At the GFN1-xTB (tight binding) level, CGe3 in Pmn21, orthorhombic shows an average DOS within approximately ±0.2 eV of the Fermi level of 0.034 states/eV per atom, a modulus of rigidity (Hill average) of 50.49 GPa, a VRH-averaged elastic modulus E of 129.1 GPa, a Poisson's ratio (Hill) of 0.278, an empirical Vickers hardness estimate of 7.624 GPa and a longitudinal sound speed in the polycrystalline material of 5.586 km s⁻¹.

According to SevenNet-0 (machine-learned potential), CN3Nb4 in P-3m1, trigonal (uniaxial [0001] strain of +0.5%) has a strain energy of 0.274 meV per atom and a uniaxial stress (+ tensile, − compressive) of 1.526 GPa.

At the DFT-LDA level, N2TiW in P-6m2, hexagonal (P-6m2 ordering, 8% unlike pairs) (remark: doubtful: it includes the strain energy of another functional's geometry) shows a heat of formation of -1.2 eV atom⁻¹.

At the GGA-PBE level, In4GaBi5 in R3m shows a volume of 39 Å³/atom.

At the GGA-PBEsol level, Ge3Si12Sn in Cm, monoclinic (biaxial ε_∥ = +0.8%, (100) plane) shows a strain energy of 1.379 meV per atom and an average in-plane stress (tensile positive) of 1.310 GPa.

At the EAM (force field) level, Co2Fe3Ni in P-3m1, trigonal shows an elastic constant C44 of 52.95 GPa, a Poisson's ratio (Hill) of 0.342, a longitudinal sound speed in the polycrystalline material of 5.439 km s⁻¹, a transverse acoustic velocity v_T in polycrystalline form of 2.667 km s⁻¹ and a θ_D from the mean sound velocity of 396.0 K.

According to PET-OMat-S (machine-learned potential), InN4Sc3 in R-3m, rhombohedral (uniaxial [1-100] strain of +3.6%) has a strain energy of 14.16 meV per atom and a uniaxial stress (+ tensile, − compressive) of 10.37 GPa.

At the HSE level, SbSe5Ta in Pm, monoclinic (at a pressure of 12 GPa) shows a calculated band gap E_g of 0.0 eV.